Calculated properties

[vdW-DF-cx] monoclinic HfZr2S2Se2Te2 in C2, monoclinic (remark: doubtful: it includes the strain energy of another functional's geometry): formation energy referenced to the C2 phases of Hf3S2Se2Te2 and Zr3S2Se2Te2 = 0.702 meV atom⁻¹